Calculated properties

| formula | symmetry | system | theory | remark | result |
|---|---|---|---|---|---|
| Ta₅B₆ | #65 | - | PBE | - | density of states within about 0.4 eV of the Fermi level 0.256 states/eV per atom |
| GaAlIn₂O₆ | #146 | - | MACE-MPA-0 (machine-learned potential) | - | shear modulus (Hill average) 81.33 GPa; Young's modulus (Hill average) 210.1 GPa; elastic constant C11 320.3 GPa; elastic constant C12 146.1 GPa; elastic constant C13 92.01 GPa; elastic constant C33 241.4 GPa |
| GeSi₂O₆ | #5 | neutral V_Ge, 36-atom host supercell | r2SCAN | doubtful | largest spin moment on one atom 0.798 μB |
| HfZrSn2Se8 | - | sheet | r2SCAN | - | work function 6.20 eV |
| γ-TiCu | P4/nmm | (001) surface, 11.7 Å film | LDA | - | work function 4.31 eV |
| TbLaTe6 | Amm2 | sheet, 1 layer | PBE+D3(BJ) | not the ground state; doubtful | density of states within about 0.2 eV of the Fermi level 0.682 states/eV per atom; spin polarisation near the Fermi level -62.67 % |
| ZnCdMg₂O₄ | #123 | P_O (next to 2 Cd and 4 Mg), substituted fraction x = 1/16 | r2SCAN | - | lattice constant a 4.469 Å; lattice constant c 4.459 Å; mean distance from the doped site to its 6 nearest neighbours 2.388 Å; change in volume per atom 4.749 % |
| Bi₂Sb₂SeTe₅ | #10 | - | PET-OMat-S+D3(BJ) (machine-learned potential) | - | shear modulus (Hill average) 17.22 GPa; Young's modulus (Hill average) 45.07 GPa; Poisson's ratio (Hill average) 0.309 |